Simulation summary

Q: What does MACE-MPA-0 (machine-learned potential) give for a neutral Te-on-Se antisite (site 2 of 2) in PtSeTe [C2/m] (36-atom cell, from the pure elements) (remark: doubtful: it includes the strain energy of another functional's geometry)?
A: The formation energy is 0.06 eV.

Task: estimate the DD-r²SCANH result for Cs₅CuO₂Te [P4/mmm].
Answer: calculated widest gap near the Fermi level 3.097 eV and calculated gap between filled and empty levels 3.097 eV

Task: estimate the optPBE-vdW result for the (100) surface of Fr2HgF2Cl2 [I4/mmm] (9.9 Å film) (remark: doubtful: it includes the strain energy of another functional's geometry).
Answer: surface energy 0.28 J/m2

Task: estimate the DFT (LDA) result for the (11-20) surface plane of NaLi₄NBr₂ [R-3m] (thickness t = 5.7 Å).
Answer: electron affinity 2.22 eV

Q: What does SG4 give for the (100) surface of Nb6VPd [I4/mmm] (11.4 Å film)?
A: The calculated band gap is 0.00 eV.

Task: estimate the DFT (PBEsol) result for the (110) surface plane of MgSc₃Ru₂ [P4/mmm] (thickness t = 6.8 Å).
Answer: density of states within about 0.2 eV of the Fermi level 0.920 states/eV per atom

Q: What does DFT (r2SCAN) give for the neutral germanium self-interstitial in Y₂Pt₄Al₃Ge [P-4m2] (30-atom simulation cell, with respect to the elemental phases)?
A: The formation energy is 2.65 eV.

Task: estimate the DFT (r2SCAN) result for the (010) surface of Sr2Cu [Pnma] (8.6 Å film).
Answer: mean distance to the nearest neighbour 2.873 Å, distance between the film's outermost nuclei 6.528 Å and shortest distance between two atoms 2.396 Å